First-principles data

MgRuIr6 [P4/mmm], 99Ru Mössbauer spectrum | r²SCAN | ruthenium isomer shift referenced to metallic ruthenium: -0.16 mm/s | Ru Mössbauer quadrupole coupling constant e²qQ: -0.05 mm/s | EFG V<sub>zz</sub> (Ru): -0.67 ×10²¹ V/m² | Ru quadrupolar asymmetry parameter η<sub>Q</sub>: 0.00
Y2RuRh3Si4 [P-4m2], 99Ru Mössbauer spectrum | r²SCAN | ruthenium isomer shift referenced to metallic ruthenium: -0.29 mm/s | Ru Mössbauer quadrupole coupling constant e²qQ: 0.14 mm/s | EFG V<sub>zz</sub> (Ru): 1.79 ×10²¹ V/m² | Ru quadrupolar asymmetry parameter η<sub>Q</sub>: 0.00
NiRu<sub>2</sub> [Cmcm], recoil-free γ-ray resonance absorption by ruthenium-99 | r²SCAN | ruthenium isomer shift referenced to metallic ruthenium: 0.03 mm/s | Ru Mössbauer quadrupole coupling constant e²qQ: 0.15 mm/s | EFG V<sub>zz</sub> (Ru): 1.98 ×10²¹ V/m² | Ru quadrupolar asymmetry parameter η<sub>Q</sub>: 0.18
PtRh<sub>2</sub>Ru<sub>2</sub> [P-3m1], recoil-free γ-ray resonance absorption by ruthenium-99 | r²SCAN | ruthenium isomer shift referenced to metallic ruthenium: 0.03 mm/s | Ru Mössbauer quadrupole coupling constant e²qQ: -0.02 mm/s
NbRuSi [Pnma], recoil-free γ-ray resonance absorption by ruthenium-99 | r²SCAN | ruthenium isomer shift referenced to metallic ruthenium: -0.17 mm/s | Ru Mössbauer quadrupole coupling constant e²qQ: 0.12 mm/s | EFG V<sub>zz</sub> (Ru): 1.49 ×10²¹ V/m² | Ru quadrupolar asymmetry parameter η<sub>Q</sub>: 0.03
GePRu<sub>2</sub>Y [I4mm], recoil-free γ-ray resonance absorption by ruthenium-99 | r²SCAN | ruthenium isomer shift referenced to metallic ruthenium: -0.44 mm/s | Ru Mössbauer quadrupole coupling constant e²qQ: 0.18 mm/s | EFG V<sub>zz</sub> (Ru): 2.28 ×10²¹ V/m² | Ru quadrupolar asymmetry parameter η<sub>Q</sub>: 0.46
Ir<sub>2</sub>La<sub>8</sub>RhRu [P2/m], recoil-free γ-ray resonance absorption by ruthenium-99 | r²SCAN | ruthenium isomer shift referenced to metallic ruthenium: 0.41 mm/s | Ru Mössbauer quadrupole coupling constant e²qQ: 0.28 mm/s | EFG V<sub>zz</sub> (Ru): 3.63 ×10²¹ V/m² | Ru quadrupolar asymmetry parameter η<sub>Q</sub>: 0.61
AcNPRu [P4/nmm], recoil-free γ-ray resonance absorption by ruthenium-99 | r²SCAN | ruthenium isomer shift referenced to metallic ruthenium: -0.39 mm/s | Ru Mössbauer quadrupole coupling constant e²qQ: 0.12 mm/s | EFG V<sub>zz</sub> (Ru): 1.56 ×10²¹ V/m² | Ru quadrupolar asymmetry parameter η<sub>Q</sub>: 0.00
ScRuGe [Pnma], 99Ru Mössbauer spectrum | r²SCAN | ruthenium isomer shift referenced to metallic ruthenium: -0.31 mm/s | Ru Mössbauer quadrupole coupling constant e²qQ: 0.26 mm/s | EFG V<sub>zz</sub> (Ru): 3.39 ×10²¹ V/m² | Ru quadrupolar asymmetry parameter η<sub>Q</sub>: 0.31
MgRuSb [Pnma], recoil-free γ-ray resonance absorption by ruthenium-99 | r²SCAN | ruthenium isomer shift referenced to metallic ruthenium: -0.57 mm/s | Ru Mössbauer quadrupole coupling constant e²qQ: -0.23 mm/s | EFG V<sub>zz</sub> (Ru): -3.01 ×10²¹ V/m² | Ru quadrupolar asymmetry parameter η<sub>Q</sub>: 0.65
TaRuCu2 [I4/mmm], 99Ru Mössbauer spectrum | r²SCAN | ruthenium isomer shift referenced to metallic ruthenium: -0.08 mm/s | Ru Mössbauer quadrupole coupling constant e²qQ: -0.95 mm/s | EFG V<sub>zz</sub> (Ru): -12.3 ×10²¹ V/m² | Ru quadrupolar asymmetry parameter η<sub>Q</sub>: 0.00
Ca2RuIr3Ge4 [P-4m2], 99Ru Mössbauer spectrum | r²SCAN | ruthenium isomer shift referenced to metallic ruthenium: -0.49 mm/s | Ru Mössbauer quadrupole coupling constant e²qQ: 0.43 mm/s | EFG V<sub>zz</sub> (Ru): 5.52 ×10²¹ V/m² | Ru quadrupolar asymmetry parameter η<sub>Q</sub>: 0.00
Gd<sub>2</sub>O<sub>2</sub>OsP<sub>2</sub>Ru [P-4m2], recoil-free γ-ray resonance absorption by ruthenium-99 | r²SCAN | ruthenium isomer shift referenced to metallic ruthenium: -0.40 mm/s | Ru Mössbauer quadrupole coupling constant e²qQ: 0.46 mm/s | EFG V<sub>zz</sub> (Ru): 5.88 ×10²¹ V/m² | Ru quadrupolar asymmetry parameter η<sub>Q</sub>: 0.00
LaScRuSi2 [I-4m2], 99Ru Mössbauer spectrum | r²SCAN | ruthenium isomer shift referenced to metallic ruthenium: -0.36 mm/s | Ru Mössbauer quadrupole coupling constant e²qQ: -0.15 mm/s | EFG V<sub>zz</sub> (Ru): -1.92 ×10²¹ V/m² | Ru quadrupolar asymmetry parameter η<sub>Q</sub>: 0.00
N<sub>2</sub>RuZr<sub>4</sub> [Cmcm], recoil-free γ-ray resonance absorption by ruthenium-99 | r²SCAN | ruthenium isomer shift referenced to metallic ruthenium: 0.19 mm/s | Ru Mössbauer quadrupole coupling constant e²qQ: -0.90 mm/s | EFG V<sub>zz</sub> (Ru): -11.6 ×10²¹ V/m² | Ru quadrupolar asymmetry parameter η<sub>Q</sub>: 0.63
Au<sub>6</sub>Hf<sub>2</sub>Ru [C2/m], recoil-free γ-ray resonance absorption by ruthenium-99 | r²SCAN | ruthenium isomer shift referenced to metallic ruthenium: -0.42 mm/s | Ru Mössbauer quadrupole coupling constant e²qQ: -0.68 mm/s | EFG V<sub>zz</sub> (Ru): -8.75 ×10²¹ V/m² | Ru quadrupolar asymmetry parameter η<sub>Q</sub>: 0.70
Sc4RuGa3 [Pmm2], 99Ru Mössbauer spectrum | r²SCAN | ruthenium isomer shift referenced to metallic ruthenium: -0.03 mm/s | Ru Mössbauer quadrupole coupling constant e²qQ: -0.33 mm/s | EFG V<sub>zz</sub> (Ru): -4.29 ×10²¹ V/m² | Ru quadrupolar asymmetry parameter η<sub>Q</sub>: 0.08
RuSe<sub>5</sub>Y<sub>6</sub> [C2/m], recoil-free γ-ray resonance absorption by ruthenium-99 | r²SCAN | ruthenium isomer shift referenced to metallic ruthenium: 0.51 mm/s | Ru Mössbauer quadrupole coupling constant e²qQ: -0.50 mm/s | EFG V<sub>zz</sub> (Ru): -6.41 ×10²¹ V/m² | Ru quadrupolar asymmetry parameter η<sub>Q</sub>: 0.28
TbRuB2 [Pnma], 99Ru Mössbauer spectrum | r²SCAN | ruthenium isomer shift referenced to metallic ruthenium: -0.21 mm/s | Ru Mössbauer quadrupole coupling constant e²qQ: 0.51 mm/s | EFG V<sub>zz</sub> (Ru): 6.55 ×10²¹ V/m² | Ru quadrupolar asymmetry parameter η<sub>Q</sub>: 0.78
CuRuScZr [F-43m], recoil-free γ-ray resonance absorption by ruthenium-99 | r²SCAN | ruthenium isomer shift referenced to metallic ruthenium: 0.23 mm/s | Ru Mössbauer quadrupole coupling constant e²qQ: 0.00 mm/s
Hf<sub>4</sub>Rh<sub>3</sub>Ru [I4/mmm], recoil-free γ-ray resonance absorption by ruthenium-99 | r²SCAN | ruthenium isomer shift referenced to metallic ruthenium: -0.03 mm/s | Ru Mössbauer quadrupole coupling constant e²qQ: -0.01 mm/s | EFG V<sub>zz</sub> (Ru): -0.088 ×10²¹ V/m² | Ru quadrupolar asymmetry parameter η<sub>Q</sub>: 0.00
RuPd2Al3 [P4/mmm], 99Ru Mössbauer spectrum | r²SCAN | ruthenium isomer shift referenced to metallic ruthenium: -0.46 mm/s | Ru Mössbauer quadrupole coupling constant e²qQ: 0.23 mm/s | EFG V<sub>zz</sub> (Ru): 2.95 ×10²¹ V/m² | Ru quadrupolar asymmetry parameter η<sub>Q</sub>: 0.00
O<sub>5</sub>Rb<sub>3</sub>Ru [P3<sub>1</sub>21], recoil-free γ-ray resonance absorption by ruthenium-99 | r²SCAN | ruthenium isomer shift referenced to metallic ruthenium: 0.67 mm/s | Ru Mössbauer quadrupole coupling constant e²qQ: -1.87 mm/s | EFG V<sub>zz</sub> (Ru): -24.2 ×10²¹ V/m² | Ru quadrupolar asymmetry parameter η<sub>Q</sub>: 0.84
RuTa<sub>3</sub>V<sub>2</sub> [P4/mmm], recoil-free γ-ray resonance absorption by ruthenium-99 | r²SCAN | ruthenium isomer shift referenced to metallic ruthenium: 0.01 mm/s | Ru Mössbauer quadrupole coupling constant e²qQ: -0.41 mm/s | EFG V<sub>zz</sub> (Ru): -5.28 ×10²¹ V/m² | Ru quadrupolar asymmetry parameter η<sub>Q</sub>: 0.00